{"formula": "Pt31IrS32", "sg": "Immm", "xc": "DFT (r2SCAN)", "shear modulus [GPa]": 36, "Young's modulus [GPa]": 99}